| crystal | space group | functional | remark | top zone-centre optical mode [cm^-1] |
|---|---|---|---|---|
| BaCe2ZnS5 | I4/mcm | DFT (r2SCAN) | without LO-TO splitting | 373 |
| C10H10LiNO3 | No. 5 | r2SCAN+rVV10 | without LO-TO splitting | 3192 |
| La5Y3O12 | No. 24 | DFT (r2SCAN) | without LO-TO splitting | 546 |
| BaSrGaGeN | No. 11 | r2SCAN+rVV10 | without LO-TO splitting | 603 |